RPBE//r2SCAN+rVV10 predicts that the reaction Al(acac)2* + F* + Sn(acac)2(g) → Al(acac)3* + SnF(acac)(g) at a top Al atom (originally bonded to 6 F) on α-AlF3(01-12) at the hexacoordinated surface site (cell area 1.92 nm²) (remark: not checked against measurements; a state may be metastable; crowded by its periodic images) has a ligand uptake energy (negative = exothermic) of 0.62 eV.

RPBE//r2SCAN+rVV10 predicts that the reaction Zr(NMe2)* + F* + HNMe2(g) → Zr(NMe2)2* + HF(g) at a top Zr atom (originally bonded to 6 F) on β-ZrF4(-111) (1.80 nm² cell) (remark: not checked against measurements; a state may be metastable) has a ligand uptake energy (negative = exothermic) of 1.99 eV.

rev-vdW-DF2//r2SCAN+rVV10 predicts that the reaction Hf(acac)2* + F* + Sn(acac)2(g) → Hf(acac)3* + SnF(acac)(g) at a top Hf atom (originally bonded to 6 F; already out on the surface, 6.3 Å from its lattice site) on fluorinated (-111) surface of monoclinic HfO2 with 18.3 F atoms per nm² (restructured surface, 1.31 nm² supercell) (remark: not checked against measurements; crowded by its periodic images; the surface has many rebuilt forms, and lower ones may exist; the surface is metastable, as it has a lower form) has a ligand uptake energy (negative = exothermic) of -0.24 eV.